## Au6Zn8Ge (R-3)
r2SCAN results
Ge 4p electron count per atom (filled states): 3.4
occupied Ge 4p band center relative to the Fermi level: -3.88 eV

## MgPd<sub>2</sub>Ga<sub>2</sub> (P4/mbm, #127)
r2SCAN results
Pd 4d electron count per atom (filled states): 9.3
occupied Pd 4d band center relative to the Fermi level: -3.85 eV
Ga 4s electron count per atom (filled states): 1.1
occupied Ga 4s band center relative to the Fermi level: -7.67 eV
Ga 4p electron count per atom (filled states): 2.5
occupied Ga 4p band center relative to the Fermi level: -3.94 eV

## CrFe<sub>4</sub>Ga (Imma, #74)
r2SCAN results
Ga 4p electron count per atom (filled states): 2.8
occupied Ga 4p band center relative to the Fermi level: -3.87 eV

## HfGa<sub>4</sub>Al (P2<sub>1</sub>/m, #11)
r2SCAN results
Hf 5d electron count per atom (filled states): 3.4
occupied Hf 5d band center relative to the Fermi level: -2.52 eV
Ga 4s electron count per atom (filled states): 1.1
occupied Ga 4s band center relative to the Fermi level: -6.23 eV
Ga 4p electron count per atom (filled states): 2.0
occupied Ga 4p band center relative to the Fermi level: -4.13 eV

## Ti<sub>4</sub>CrIn<sub>3</sub> (P4/mmm, #123)
r2SCAN results
Ti 3d electron count per atom (filled states): 2.9
occupied Ti 3d band center relative to the Fermi level: -1.48 eV
Cr 3d electron count per atom (filled states): 5.3
occupied Cr 3d band center relative to the Fermi level: -1.55 eV
In 5s electron count per atom (filled states): 1.1
occupied In 5s band center relative to the Fermi level: -6.33 eV

## 6H-carborundum
r2SCAN results
Si 3p electron count per atom (filled states): 2.0
C 2p electron count per atom (filled states): 3.8
band center ε_2p − E<sub>VBM</sub> of occupied C states: -3.66 eV

## K<sub>2</sub>NaTlF<sub>6</sub> (Fm-3m, #225)
r2SCAN results
K 3p electron count per atom (filled states): 6.0
band center ε_3p − E<sub>VBM</sub> of occupied K states: -10.22 eV
Tl 6s electron count per atom (filled states): 0.6
band center ε_6s − E<sub>VBM</sub> of occupied Tl states: -4.34 eV
Tl 6p electron count per atom (filled states): 0.5
band center ε_6p − E<sub>VBM</sub> of occupied Tl states: -2.14 eV

## NiSnBi (R-3m)
r2SCAN+rVV10 results
Bi 6s electron count per atom (filled states): 1.9
occupied Bi 6s band center relative to the Fermi level: -10.89 eV
Bi 6p electron count per atom (filled states): 3.2
occupied Bi 6p band center relative to the Fermi level: -2.89 eV

## La<sub>2</sub>MnPd<sub>3</sub>Sn<sub>4</sub> (P-4m2, #115)
r2SCAN results
La 5d electron count per atom (filled states): 2.1
occupied La 5d band center relative to the Fermi level: -2.14 eV
La 4f electron count per atom (filled states): 0.2
occupied La 4f band center relative to the Fermi level: -1.53 eV
Mn 3d electron count per atom (filled states): 5.4
occupied Mn 3d band center relative to the Fermi level: -3.37 eV

## eta-Ti<sub>4</sub>Ni<sub>2</sub>N
r2SCAN results
Ti 3d electron count per atom (filled states): 2.8
occupied Ti 3d band center relative to the Fermi level: -2.13 eV
Ni 3d electron count per atom (filled states): 8.8
occupied Ni 3d band center relative to the Fermi level: -2.58 eV
N 2p electron count per atom (filled states): 4.2
occupied N 2p band center relative to the Fermi level: -5.18 eV

## SrCu6Si4 (P-6m2)
r2SCAN results
Cu 3d electron count per atom (filled states): 9.7
occupied Cu 3d band center relative to the Fermi level: -3.81 eV
Si 3p electron count per atom (filled states): 3.4
occupied Si 3p band center relative to the Fermi level: -3.89 eV

## C<sub>4</sub>H<sub>10</sub>INO (P2<sub>1</sub>/c, #14)
r2SCAN+rVV10 results
C 2p electron count per atom (filled states): 2.8
band center ε_2p − E<sub>VBM</sub> of occupied C states: -5.80 eV
H 1s electron count per atom (filled states): 0.6
band center ε_1s − E<sub>VBM</sub> of occupied H states: -5.86 eV
O 2p electron count per atom (filled states): 4.2
band center ε_2p − E<sub>VBM</sub> of occupied O states: -3.92 eV

## Ba<sub>3</sub>Bi<sub>2</sub>O<sub>6</sub> (I4/mmm, #139)
r2SCAN results
O 2p electron count per atom (filled states): 5.1
band center ε_2p − E<sub>VBM</sub> of occupied O states: -3.88 eV

## NaGaP (C2/m, #12)
r2SCAN results
Ga 4s electron count per atom (filled states): 1.1
band center ε_4s − E<sub>VBM</sub> of occupied Ga states: -7.01 eV
Ga 4p electron count per atom (filled states): 1.9
P 3p electron count per atom (filled states): 4.1
band center ε_3p − E<sub>VBM</sub> of occupied P states: -2.89 eV

## Rb2CuInCl6 (Fm-3m)
r2SCAN+rVV10 results
Rb 4p electron count per atom (filled states): 6.0
band center ε_4p − E<sub>VBM</sub> of occupied Rb states: -10.70 eV
Cu 3d electron count per atom (filled states): 9.8
band center ε_3d − E<sub>VBM</sub> of occupied Cu states: -0.85 eV
In 5s electron count per atom (filled states): 0.9
band center ε_5s − E<sub>VBM</sub> of occupied In states: -7.81 eV

## Sc3Hf3TiN8 (R-3m)
r2SCAN results
N 2p electron count per atom (filled states): 4.2
occupied N 2p band center relative to the Fermi level: -3.92 eV